Relaxed structures from a DFT study of Sn on C's site at the 30° Shockley partial in C (Fd-3m)

They can include metastable forms and reference structures, such as a clean host or a free molecule. Learned potentials proposed many of the starting structures, and made any amorphous part.

The defect in the dipole's cell (C575Sn), relaxed in r2SCAN:
576
Lattice="13.4648 -12.3769 0.6472 12.7765 12.3769 -0.4994 0 0 10.0687" pbc="T T T"
C 7.868 5.895 -0.173
C 10.815 3.849 -0.056
C 16.618 4.388 -0.078
C 12.26 5.908 -0.052
C 16.61 5.917 -0.087
C 9.338 6.42 -0.105
C 18.055 6.434 -0.129
C 9.359 7.974 -0.082
C 9.403 1.778 -0.025
C 13.771 1.802 0.009
C 10.848 2.308 -0.018
C 15.206 2.326 -0.015
C 15.178 3.864 -0.046
C 12.268 4.367 -0.044
C 13.714 6.422 -0.048
C 13.725 7.961 -0.032
C 10.835 8.485 -0.036
C 15.175 8.471 -0.042
C 10.892 10.03 0.019
C 15.2 10.01 -0.006
C 12.351 10.545 0.038
C 8.116 -0.295 0.132
C 12.393 -0.261 0.082
C 9.507 0.235 0.075
Sn 19.926 -2.188 0.232
C 8.141 -1.855 0.205
C 18.363 -4.432 0.312
C 6.737 -3.942 0.311
C 6.736 -2.456 0.302
C 5.281 -4.428 0.374
C 19.857 -4.121 0.397
C 3.856 -1.861 0.469
C 3.888 -0.283 0.561
C 2.508 0.249 0.625
C 21.721 -1.666 0.696
C 2.629 1.812 0.743
C 25.891 -0.262 0.768
C 24.475 0.27 0.806
C 4.129 2.311 0.805
C 21.603 -0.17 0.91
C 4.158 3.854 0.864
C 21.672 2.395 0.997
C 21.683 3.916 1.009
C 5.642 4.344 0.98
C 20.232 1.904 1.12
C 8.611 3.832 1.141
C 18.787 4.415 1.109
C 18.782 5.933 1.105
C 7.14 6.399 1.072
C 6.027 -0.439 1.201
C 7.183 1.74 1.155
C 15.942 1.818 1.246
C 8.64 2.288 1.187
C 17.369 2.353 1.201
C 13.002 3.855 1.224
C 17.348 3.885 1.168
C 10.074 4.36 1.181
C 14.448 4.373 1.214
C 10.069 5.907 1.172
C 14.439 5.91 1.205
C 11.533 6.422 1.203
C 15.886 6.425 1.185
C 11.55 7.966 1.224
C 15.892 7.955 1.195
C 13.011 8.479 1.239
C 14.568 -0.252 1.329
C 11.654 0.251 1.331
C 15.996 0.276 1.303
C 11.592 1.794 1.265
C 13.033 2.314 1.256
C 13.052 10.023 1.284
C 14.503 10.537 1.283
C 11.755 -10.537 1.387
C 13.209 -10.026 1.388
C 13.24 -8.484 1.43
C 14.7 -7.977 1.446
C 11.786 -4.375 1.449
C 13.23 -3.859 1.438
C 13.191 -2.317 1.404
C 10.285 -1.817 1.416
C 14.629 -1.797 1.396
C 10.225 -0.274 1.358
C 18.856 -0.167 1.36
C 7.347 0.2 1.351
C 10.352 -7.956 1.471
C 10.353 -6.425 1.48
C 14.709 -6.433 1.465
C 11.799 -5.912 1.459
C 16.17 -5.927 1.495
C 16.161 -4.375 1.485
C 8.885 -3.883 1.495
C 17.624 -3.86 1.53
C 8.86 -2.346 1.463
C 17.546 -2.291 1.515
C 6.01 -1.91 1.55
C 20.221 0.432 1.492
C 19.115 -6.476 1.626
C 7.456 -5.935 1.559
C 7.45 -4.416 1.555
C 20.606 -4.438 1.706
C 4.56 -3.916 1.657
C 4.576 -2.393 1.672
C 18.896 -1.66 1.733
C 22.103 -3.879 1.811
C 4.739 0.211 1.795
C 22.219 -2.312 1.915
C 1.79 -0.271 1.867
C 0.374 0.26 1.905
C 23.68 -1.823 1.97
C 23.767 -0.245 2.061
C 22.392 0.317 2.129
C 4.865 1.761 2.059
C 22.403 1.875 2.208
C 6.386 2.24 2.305
C 6.386 3.812 2.289
C 20.959 4.428 2.292
C 19.501 2.458 2.366
C 19.502 3.943 2.354
C 7.865 4.337 2.365
C 16.62 4.388 2.44
C 7.866 5.891 2.352
C 16.611 5.918 2.43
C 9.336 6.421 2.415
C 18.058 6.434 2.388
C 9.352 7.977 2.436
C 9.394 1.777 2.496
C 13.773 1.803 2.526
C 18.081 1.878 2.471
C 10.844 2.305 2.501
C 15.208 2.326 2.503
C 10.813 3.848 2.462
C 15.18 3.864 2.471
C 12.267 4.366 2.473
C 12.26 5.908 2.466
C 13.715 6.423 2.469
C 13.728 7.963 2.486
C 10.832 8.485 2.488
C 15.18 8.474 2.475
C 15.214 10.015 2.511
C 13.916 -10.55 2.633
C 12.399 -0.26 2.598
C 16.711 -0.228 2.591
C 9.467 0.237 2.605
C 13.83 0.26 2.578
C 18.098 0.341 2.55
C 10.898 10.032 2.553
C 12.352 10.545 2.569
C 11.057 -10.003 2.677
C 15.387 -10.037 2.656
C 11.074 -8.469 2.71
C 15.423 -8.495 2.706
C 12.522 -7.963 2.7
C 12.527 -6.425 2.714
C 13.979 -5.915 2.717
C 9.616 -4.387 2.741
C 13.964 -4.374 2.708
C 11.054 -3.865 2.708
C 15.414 -3.858 2.721
C 11.021 -2.326 2.675
C 15.357 -2.312 2.691
C 8.118 -1.837 2.726
C 12.453 -1.805 2.652
C 16.78 -1.788 2.702
C 8.024 -0.303 2.66
C 16.897 -7.994 2.755
C 8.183 -6.434 2.794
C 16.907 -6.442 2.773
C 9.627 -5.917 2.751
C 18.38 -5.935 2.841
C 18.376 -4.369 2.825
C 6.717 -3.899 2.832
C 6.702 -2.355 2.823
C 5.279 -4.419 2.892
C 19.854 -3.844 2.892
C 19.839 -2.252 2.903
C 3.891 -1.86 2.984
C 21.425 -1.764 3.124
C 3.993 -0.303 3.066
C 2.556 0.245 3.125
C 20.275 0.436 3.179
C 25.883 -0.26 3.301
C 21.598 -0.208 3.332
C 24.466 0.274 3.339
C 2.642 1.809 3.255
C 4.135 2.306 3.317
C 4.164 3.857 3.378
C 20.256 1.91 3.541
C 21.681 2.406 3.496
C 21.687 3.922 3.523
C 5.645 4.351 3.494
C 18.786 4.419 3.637
C 18.782 5.936 3.63
C 7.124 6.436 3.564
C 7.161 1.732 3.682
C 8.633 2.282 3.708
C 17.364 2.362 3.727
C 8.606 3.829 3.66
C 13.002 3.855 3.74
C 17.345 3.891 3.695
C 10.072 4.358 3.699
C 14.447 4.374 3.73
C 10.067 5.907 3.689
C 14.439 5.909 3.722
C 11.532 6.421 3.721
C 15.885 6.425 3.702
C 11.548 7.965 3.741
C 15.891 7.954 3.714
C 18.962 -0.189 3.772
C 11.656 0.251 3.84
C 15.988 0.275 3.83
C 11.592 1.794 3.78
C 15.938 1.821 3.77
C 13.033 2.315 3.772
C 13.011 8.479 3.756
C 13.056 10.023 3.801
C 14.508 10.537 3.798
C 11.754 -10.536 3.911
C 13.209 -10.024 3.909
C 13.24 -8.482 3.949
C 13.185 -2.317 3.925
C 10.285 -1.817 3.927
C 14.618 -1.799 3.919
C 10.231 -0.273 3.865
C 14.561 -0.252 3.855
C 7.271 0.198 3.935
C 10.353 -7.953 3.988
C 14.701 -7.974 3.964
C 10.354 -6.424 3.998
C 14.71 -6.43 3.981
C 11.799 -5.912 3.977
C 16.174 -5.92 4.012
C 11.784 -4.375 3.967
C 16.162 -4.371 4
C 8.886 -3.883 4.006
C 13.227 -3.859 3.957
C 17.627 -3.849 4.04
C 8.861 -2.346 3.974
C 17.589 -2.295 3.995
C 19.08 -1.743 4.045
C 19.118 -6.459 4.136
C 7.456 -5.934 4.069
C 7.451 -4.416 4.062
C 20.596 -4.368 4.202
C 4.556 -3.919 4.179
C 4.567 -2.401 4.209
C 5.985 -1.907 4.16
C 22.08 -3.866 4.324
C 22.116 -2.31 4.391
C 1.802 -0.272 4.374
C 4.661 0.218 4.378
C 0.384 0.26 4.412
C 23.619 -1.812 4.455
C 5.972 -0.435 4.524
C 23.702 -0.246 4.583
C 22.26 0.304 4.642
C 4.844 1.772 4.588
C 22.358 1.861 4.721
C 6.379 2.254 4.824
C 6.382 3.821 4.804
C 20.961 4.421 4.808
C 19.535 2.358 4.874
C 19.52 3.901 4.866
C 7.86 4.348 4.874
C 7.858 5.913 4.857
C 16.609 5.92 4.948
C 9.331 6.428 4.927
C 18.055 6.436 4.905
C 9.344 7.983 4.948
C 18.205 0.311 5.031
C 9.403 1.776 5.009
C 13.768 1.804 5.042
C 18.111 1.846 4.968
C 10.847 2.307 5.016
C 15.202 2.328 5.019
C 10.815 3.849 4.978
C 15.177 3.867 4.988
C 12.268 4.367 4.99
C 16.616 4.395 4.956
C 12.26 5.907 4.982
C 13.714 6.422 4.986
C 13.726 7.961 5.002
C 10.823 8.487 4.997
C 15.176 8.471 4.992
C 10.867 10.032 5.049
C 15.203 10.01 5.029
C 13.921 -10.549 5.148
C 12.389 -0.261 5.116
C 16.757 -0.237 5.085
C 9.507 0.234 5.109
C 13.819 0.26 5.095
C 12.342 10.547 5.072
C 11.039 -10.015 5.194
C 15.391 -10.037 5.171
C 11.066 -8.475 5.228
C 15.425 -8.494 5.221
C 12.519 -7.967 5.217
C 12.525 -6.427 5.231
C 13.979 -5.915 5.234
C 13.964 -4.373 5.224
C 11.05 -3.865 5.226
C 15.417 -3.857 5.234
C 11.015 -2.325 5.193
C 15.374 -2.312 5.191
C 8.141 -1.855 5.239
C 12.444 -1.805 5.169
C 16.826 -1.785 5.194
C 8.116 -0.295 5.167
C 16.899 -7.993 5.27
C 8.181 -6.433 5.312
C 16.909 -6.44 5.288
C 9.625 -5.917 5.269
C 9.612 -4.386 5.258
C 18.375 -4.364 5.336
C 6.737 -3.941 5.346
C 6.736 -2.456 5.337
C 18.381 -5.93 5.355
C 5.282 -4.427 5.408
C 19.852 -3.832 5.404
C 19.845 -2.249 5.37
C 3.858 -1.86 5.503
C 21.381 -1.766 5.642
C 3.889 -0.283 5.596
C 2.51 0.25 5.66
C 25.885 -0.261 5.802
C 24.465 0.27 5.839
C 2.631 1.814 5.777
C 4.13 2.314 5.838
C 21.507 -0.213 5.908
C 4.16 3.859 5.897
C 21.668 2.394 6.028
C 21.682 3.916 6.043
C 5.643 4.352 6.01
C 20.229 1.913 6.145
C 18.785 4.418 6.142
C 18.782 5.935 6.14
C 7.122 6.435 6.076
C 6.027 -0.439 6.236
C 7.183 1.739 6.188
C 8.64 2.287 6.218
C 17.365 2.362 6.225
C 8.611 3.83 6.17
C 17.345 3.891 6.199
C 10.073 4.36 6.212
C 14.447 4.374 6.248
C 10.067 5.909 6.203
C 14.439 5.91 6.24
C 11.531 6.422 6.234
C 15.886 6.426 6.22
C 15.893 7.956 6.23
C 18.88 -0.189 6.326
C 15.99 0.276 6.327
C 11.591 1.794 6.299
C 15.939 1.821 6.274
C 13.032 2.315 6.29
C 13.002 3.855 6.258
C 11.547 7.966 6.253
C 13.01 8.479 6.27
C 13.052 10.023 6.311
C 14.504 10.537 6.313
C 11.752 -10.539 6.422
C 13.209 -10.026 6.422
C 13.185 -2.317 6.434
C 14.618 -1.799 6.421
C 10.224 -0.274 6.393
C 14.562 -0.252 6.357
C 7.347 0.199 6.385
C 11.653 0.251 6.365
C 13.239 -8.484 6.464
C 10.35 -7.957 6.505
C 14.701 -7.976 6.48
C 10.352 -6.425 6.514
C 14.709 -6.432 6.497
C 11.798 -5.913 6.494
C 16.172 -5.922 6.527
C 11.784 -4.376 6.483
C 16.158 -4.373 6.514
C 8.885 -3.882 6.529
C 13.226 -3.86 6.471
C 17.619 -3.851 6.548
C 8.859 -2.346 6.498
C 17.574 -2.299 6.489
C 10.283 -1.817 6.45
C 19.046 -1.75 6.489
C 20.21 0.44 6.491
C 7.456 -5.933 6.594
C 7.45 -4.415 6.59
C 6.011 -1.91 6.585
C 19.117 -6.459 6.65
C 20.593 -4.369 6.717
C 4.56 -3.916 6.692
C 4.577 -2.393 6.707
C 22.08 -3.869 6.841
C 4.74 0.211 6.828
C 22.119 -2.32 6.899
C 1.79 -0.271 6.899
C 0.372 0.26 6.936
C 23.628 -1.818 6.96
C 23.743 -0.252 7.08
C 22.357 0.282 7.143
C 4.865 1.761 7.093
C 22.39 1.86 7.232
C 6.386 2.241 7.336
C 6.386 3.813 7.317
C 20.958 4.428 7.325
C 19.498 2.459 7.39
C 19.501 3.943 7.386
C 7.864 4.336 7.383
C 7.867 5.887 7.363
C 9.335 6.421 7.442
C 18.057 6.434 7.423
C 18.088 0.341 7.523
C 9.394 1.777 7.529
C 18.078 1.876 7.472
C 10.844 2.306 7.534
C 15.208 2.326 7.535
C 10.813 3.848 7.495
C 15.18 3.864 7.505
C 12.267 4.367 7.507
C 16.62 4.388 7.473
C 12.26 5.908 7.499
C 16.611 5.918 7.465
C 13.714 6.423 7.502
C 9.35 7.98 7.465
C 13.727 7.963 7.518
C 10.831 8.485 7.511
C 15.18 8.474 7.508
C 15.213 10.015 7.543
C 12.399 -0.26 7.632
C 16.702 -0.226 7.601
C 9.467 0.237 7.64
C 13.829 0.26 7.61
C 13.773 1.803 7.559
C 10.893 10.032 7.554
C 12.35 10.545 7.581
C 13.916 -10.55 7.666
C 11.05 -10.012 7.707
C 15.387 -10.037 7.69
C 11.07 -8.473 7.743
C 15.422 -8.495 7.739
C 12.52 -7.966 7.733
C 12.525 -6.427 7.747
C 13.963 -4.375 7.74
C 11.054 -3.865 7.743
C 15.412 -3.858 7.747
C 11.02 -2.326 7.71
C 15.353 -2.312 7.693
C 12.452 -1.805 7.685
C 16.774 -1.786 7.686
C 8.024 -0.303 7.695
C 16.897 -7.994 7.787
C 8.183 -6.434 7.828
C 16.906 -6.442 7.805
C 9.627 -5.917 7.786
C 13.978 -5.916 7.75
C 9.616 -4.387 7.776
C 18.368 -4.37 7.848
C 19.796 -2.246 7.804
C 8.118 -1.837 7.761
C 18.377 -5.935 7.87
C 5.279 -4.419 7.927
C 6.717 -3.899 7.867
C 19.836 -3.843 7.911
C 6.702 -2.355 7.858
C 3.891 -1.86 8.017
C 21.416 -1.763 8.145
C 3.993 -0.303 8.099
C 2.555 0.244 8.158
C 20.254 0.437 8.189
C 25.88 -0.261 8.325
C 2.641 1.807 8.288
C 4.134 2.304 8.35
C 21.577 -0.216 8.364
C 24.461 0.273 8.362
C 4.161 3.851 8.41
C 21.676 2.401 8.524
C 5.643 4.344 8.524
C 20.25 1.905 8.569
C 21.685 3.919 8.554
C 7.14 6.395 8.57
C 18.893 -0.144 8.711
C 7.161 1.733 8.715
C 8.633 2.282 8.74
C 8.607 3.829 8.69
C 17.347 3.885 8.725
C 10.072 4.358 8.731
C 18.786 4.415 8.671
C 10.068 5.906 8.721
C 18.782 5.933 8.665
C 15.885 6.424 8.737
C 15.89 7.953 8.748
C 18.879 -1.627 8.782
C 11.593 1.794 8.814
C 15.939 1.819 8.8
C 13.034 2.314 8.807
C 17.367 2.352 8.752
C 13.003 3.855 8.774
C 14.448 4.373 8.764
C 14.439 5.909 8.756
C 11.532 6.421 8.752
C 11.55 7.966 8.771
C 13.012 8.479 8.787
C 13.053 10.022 8.827
C 14.506 10.537 8.828
C 11.751 -10.537 8.94
C 13.207 -10.026 8.941
C 14.626 -1.797 8.944
C 10.232 -0.272 8.9
C 14.563 -0.252 8.885
C 11.658 0.251 8.874
C 15.988 0.275 8.856
C 13.238 -8.484 8.982
C 10.352 -7.955 9.021
C 14.7 -7.976 8.998
C 10.353 -6.425 9.031
C 14.708 -6.432 9.014
C 11.799 -5.912 9.011
C 16.171 -5.925 9.044
C 11.785 -4.375 9.001
C 16.161 -4.372 9.032
C 8.886 -3.883 9.041
C 13.229 -3.859 8.99
C 8.861 -2.346 9.009
C 13.19 -2.317 8.956
C 17.525 -2.274 8.957
C 10.286 -1.817 8.962
C 7.271 0.198 8.969
C 7.456 -5.935 9.103
C 7.451 -4.417 9.097
C 17.623 -3.851 9.06
C 19.114 -6.474 9.163
C 20.609 -4.45 9.229
C 4.555 -3.919 9.214
C 4.566 -2.401 9.243
C 5.985 -1.907 9.195
C 22.103 -3.88 9.366
C 22.217 -2.3 9.425
C 1.801 -0.273 9.405
C 4.66 0.217 9.412
C 0.382 0.258 9.442
C 23.671 -1.816 9.458
C 5.971 -0.436 9.559
C 23.717 -0.243 9.605
C 4.843 1.77 9.622
C 22.277 0.32 9.672
C 22.362 1.868 9.748
C 6.382 3.817 9.839
C 20.961 4.417 9.842
C 6.378 2.253 9.858
C 19.535 2.348 9.911
C 19.521 3.895 9.901
C 7.863 4.341 9.91
C 18.109 1.84 10.005
C 16.75 -0.234 10.121
C 13.824 0.259 10.13
C 18.187 0.312 10.062
C 13.919 -10.552 10.18
C 11.041 -10.012 10.226
C 15.388 -10.041 10.205
C 11.018 -2.325 10.227
C 15.378 -2.309 10.227
C 12.451 -1.805 10.203
C 16.82 -1.775 10.224
C 11.067 -8.474 10.261
C 15.421 -8.501 10.255
C 12.52 -7.966 10.251
C 16.89 -8.006 10.304
C 16.897 -6.463 10.322
C 8.181 -6.435 10.345
C 12.526 -6.426 10.265
C 9.626 -5.918 10.303
C 13.98 -5.915 10.268
C 9.613 -4.386 10.293
C 13.968 -4.372 10.258
C 11.052 -3.865 10.26
C 15.422 -3.856 10.269
C 18.352 -5.97 10.388
